When a Mn-on-Al substitution in α-alumina (charge -1, spin 5/2, about C3 symmetry, nucleus: O with 3 Al at 1.81 to 1.93 Å and 1 Mn at 2.21 Å, 2.21 Å from the atom with the most spin, mean of 3 alike) is calculated with HSE06, the a_iso(¹⁷O) is -8.49 MHz, the anisotropic ¹⁷O hyperfine coupling constant b (A∥ = a + 2b) is -1.65 MHz, the e²qQ/h for ¹⁷O is 2.69 MHz, the quadrupole asymmetry parameter is 0.68, the atomic spin population (Voronoi partitioning) is 0.050 electrons and the s-projected spin magnetization within the atom's PAW sphere is 0.005 electrons.
We ran HSE06 on a Tc-on-Hf substitution in baddeleyite-type hafnium oxide (charge +1, spin 1, about C1 symmetry, nucleus: O with 1 Tc at 1.97 Å and 2 Hf at 2.11 to 2.15 Å, 1.97 Å from the atom with the most spin) and found that its a_iso(¹⁷O) is -2.22 MHz, its anisotropic ¹⁷O hyperfine coupling constant b (A∥ = a + 2b) is -6.61 MHz, its e²qQ/h for ¹⁷O is -5.03 MHz, its quadrupole asymmetry parameter is 0.13, its atomic spin population (Voronoi partitioning) is 0.111 electrons and its s-projected spin magnetization within the atom's PAW sphere is 0.001 electrons.
When the Al-Al pair (Al_{Zr}–Al_{Hf}) in HZO [Pc] (polar orthorhombic phase, Hf and Zr in alternate (001) planes, charge -1, spin 1/2, about C1 symmetry, nucleus: O with 2 Zr at 2.00 to 2.10 Å and 1 Hf at 2.03 Å, 2.83 Å from the atom with the most spin) is calculated with HSE06 (remark: this charge is never the stable one), the a_iso(¹⁷O) is -3.50 MHz, the anisotropic ¹⁷O hyperfine coupling constant b (A∥ = a + 2b) is -3.14 MHz, the atomic spin population (Voronoi partitioning) is 0.016 electrons, the s-projected spin magnetization within the atom's PAW sphere is 0.001 electrons and the l = 1 component of the spin population in the atom's PAW sphere is 0.014 electrons.
When Ge on Zr's site next to Ge on Zr's site in monoclinic ZrO2 [P21/c] (charge -1, spin 1/2, about C1 symmetry, nucleus: O with 1 Ge at 1.84 Å and 2 Zr at 2.07 to 2.15 Å, 1.84 Å from the atom with the most spin) is calculated with PBEsol on HSE06 geometries (remark: this charge is never the stable one), the a_iso(¹⁷O) is -44.1 MHz, the anisotropic ¹⁷O hyperfine coupling constant b (A∥ = a + 2b) is -13.2 MHz, the e²qQ/h for ¹⁷O is -3.53 MHz and the atomic spin population (Voronoi partitioning) is 0.082 electrons.
When the Li-C pair (Li_{Ga}–C_{O}) in beta-gallium oxide (charge +1, spin 1/2, on the Ga site with 6 O at a mean 2.00 Å and the O site with 4 Ga at a mean 2.01 Å, about Cs symmetry, nucleus: O with 1 C at 1.39 Å and 1 Ga at 1.90 Å, 1.39 Å from the atom with the most spin, mean of 2 alike) is calculated with HSE06 (remark: this charge is never the stable one), the a_iso(¹⁷O) is -23.4 MHz, the anisotropic ¹⁷O hyperfine coupling constant b (A∥ = a + 2b) is -16.1 MHz, the e²qQ/h for ¹⁷O is -8.72 MHz, the quadrupole asymmetry parameter is 0.76, the atomic spin population (Voronoi partitioning) is 0.090 electrons and the s-projected spin magnetization within the atom's PAW sphere is 0.003 electrons.
We ran PBEsol on HSE06 geometries on the N-Ag pair (N_{O}–Ag_{Zn}) in wurtzite zinc oxide [P63mc] (charge -1, spin 1/2, about C3v symmetry, nucleus: O with 4 Zn at 1.98 Å, 5.41 Å from the atom with the most spin) and found that its a_iso(¹⁷O) is -2.77 MHz, its anisotropic ¹⁷O hyperfine coupling constant b (A∥ = a + 2b) is -0.21 MHz, its e²qQ/h for ¹⁷O is 0.16 MHz and its atomic spin population (Voronoi partitioning) is 0.002 electrons.
When F on O's site next to Sc on Mg's site in MgO [Fm-3m] (charge +1, spin 1/2, about C2v symmetry, nucleus: O with 5 Mg at 2.04 to 2.13 Å and 1 Sc at 2.20 Å, 2.2 Å from the atom with the most spin, mean of 2 alike) is calculated with PBEsol on HSE06 geometries, the a_iso(¹⁷O) is -13.3 MHz, the anisotropic ¹⁷O hyperfine coupling constant b (A∥ = a + 2b) is -3.33 MHz, the e²qQ/h for ¹⁷O is -0.19 MHz and the atomic spin population (Voronoi partitioning) is 0.031 electrons.